formula; space group; system; method; result; observed
double perovskite La₂NiIrO₆; -; -; r2SCAN+U; "volumetric mass density 8.34 g/cm3; energy relative to competing phases -4 meV atom⁻¹"; -
Y₇Th₂C₃N₃F₆; Cm; -; r2SCAN; "volumetric mass density 6.63 g/cm3; energy relative to competing phases 29 meV atom⁻¹; cohesive energy Ec 6.39 eV atom⁻¹; density of states at the Fermi level 0.15 per eV per atom"; -
Mg₂ZnO₃; P3̄m1; -; r2SCAN+rVV10; "volumetric mass density 4.79 g/cm3; cohesive energy Ec 4.86 eV atom⁻¹"; -
Pt₂Cu; C2/m; -; r2SCAN+rVV10; "volumetric mass density 17.91 g/cm3; energy relative to competing phases 22 meV atom⁻¹; density of states at the Fermi level 0.80 per eV per atom"; -
FeIr₄B₂; P3̄m1; -; r2SCAN; "volumetric mass density 16.74 g/cm3; energy relative to competing phases 64 meV atom⁻¹; cohesive energy Ec 6.67 eV atom⁻¹; density of states at the Fermi level 0.46 per eV per atom"; -
In2TeS2; R-3m; -; r2SCAN; "volumetric mass density 5.36 g/cm3; energy relative to competing phases 116 meV atom⁻¹; cohesive energy Ec 3.14 eV atom⁻¹; density of states at the Fermi level 0.19 per eV per atom"; -
Ca3GeTe4; R3m; -; r2SCAN+rVV10; "volumetric mass density 4.64 g/cm3; energy relative to competing phases 26 meV atom⁻¹; cohesive energy Ec 4.03 eV atom⁻¹"; -
GdFeSc30Te16Se32; Fmm2; -; r2SCAN+rVV10; "volumetric mass density 4.78 g/cm3; energy relative to competing phases 51 meV atom⁻¹; cohesive energy Ec 4.99 eV atom⁻¹"; -
AuHg₂; Cmcm; -; r2SCAN+D4; "volumetric mass density 15.26 g/cm3; energy relative to competing phases 63 meV atom⁻¹; density of states at the Fermi level 0.29 per eV per atom"; -
CsTlLa2Th2Ti2O12; P4mm; -; r2SCAN; "volumetric mass density 7.17 g/cm3; energy relative to competing phases 48 meV atom⁻¹; cohesive energy Ec 6.69 eV atom⁻¹"; -
Na₃Co₇O₁₄; Cm; -; r2SCAN+U+rVV10; "volumetric mass density 4.50 g/cm3; energy relative to competing phases 20 meV atom⁻¹"; -
V₂O₅; Cc; -; r2SCAN; "volumetric mass density 3.21 g/cm3; energy relative to competing phases 15 meV atom⁻¹; cohesive energy Ec 5.83 eV atom⁻¹"; "V2O5 (Pmmn): cohesive energy 5.6292 eV per atom (0 K); V2O5 (rhombic, Pmmn): density 3.357 g/cm³ (291 K)"
Er₂GeI₂; R3̄m; -; optB86b-vdW; "volumetric mass density 7.02 g/cm3; energy relative to competing phases -47 meV atom⁻¹"; -
ordered Ge₀.₅Si₀.₅; P3₁12; -; r2SCAN; "volumetric mass density 3.62 g/cm3; energy relative to competing phases 67 meV atom⁻¹; cohesive energy Ec 4.21 eV atom⁻¹"; -
Ir; P3̄m1; -; r2SCAN; "volumetric mass density 22.46 g/cm3; energy relative to competing phases 14 meV atom⁻¹; cohesive energy Ec 7.11 eV atom⁻¹; density of states at the Fermi level 0.89 per eV per atom"; "Ir (Fm-3m): cohesive energy 6.93 eV per atom (sublimation energy); Ir (fcc, Fm-3m): density 22.65 g/cm³ (0 K)"
TaRu4Al4; Cmmm; -; r2SCAN; "volumetric mass density 9.13 g/cm3; energy relative to competing phases -1 meV atom⁻¹; density of states at the Fermi level 0.21 per eV per atom"; -
RhPtGe; F4̄3m; -; r2SCAN; "volumetric mass density 12.93 g/cm3; energy relative to competing phases -59 meV atom⁻¹; cohesive energy Ec 5.51 eV atom⁻¹; density of states at the Fermi level 0.35 per eV per atom"; -
Ba₁₁Au₁₂As₁₂; P6₃/mcm; NSP calculation; r2SCAN; "volumetric mass density 8.04 g/cm3; cohesive energy Ec 3.80 eV atom⁻¹; density of states at the Fermi level 0.136 per eV per atom"; -
Ag2HgGeSe3S; Cm; -; r2SCAN+rVV10; "volumetric mass density 6.30 g/cm3; energy relative to competing phases 24 meV atom⁻¹; cohesive energy Ec 3.02 eV atom⁻¹"; -
ScFeP; P6̄2m; -; r2SCAN; "volumetric mass density 5.16 g/cm3; energy relative to competing phases 106 meV atom⁻¹; cohesive energy Ec 5.05 eV atom⁻¹; density of states at the Fermi level 0.37 per eV per atom"; -
Pb₈Cr₇OsO₃₂; P1; -; r2SCAN; "volumetric mass density 6.35 g/cm3; energy relative to competing phases 13 meV atom⁻¹"; -
MgAlHf2N4; P4/mmm; -; r2SCAN; "volumetric mass density 9.05 g/cm3; energy relative to competing phases 210 meV atom⁻¹; cohesive energy Ec 6.18 eV atom⁻¹; density of states at the Fermi level 0.12 per eV per atom"; -
Pd₈CuSb₂; Immm; -; r2SCAN; "volumetric mass density 10.86 g/cm3; energy relative to competing phases 15 meV atom⁻¹; cohesive energy Ec 4.12 eV atom⁻¹; density of states at the Fermi level 0.31 per eV per atom"; -
LiV₂Te₃; P6₃22; -; r2SCAN+rVV10; "volumetric mass density 6.04 g/cm3; energy relative to competing phases 15 meV atom⁻¹; cohesive energy Ec 3.90 eV atom⁻¹; density of states at the Fermi level 0.13 per eV per atom"; -